Simulation summary

Formula, Symmetry, Method, Width of the energy range where the principal components of Re ε differ in sign [eV], avg. Im ε_inter for λ from 800 to 2500 nm
ZrRhGa, P63/mmc, DFT (r2SCAN), 0.00, 40
orthorhombic BaMg₂Cu, "Cmcm, no. 63", DFT (r2SCAN), 0.00, 34
Ni4PdSe8, C2/m, DFT (r2SCAN), 0.00, 39
hexagonal ordered Ba₀.₅Ca₀.₅Pt₄B, "P6/mmm, no. 191", DFT (r2SCAN), 0.00, 34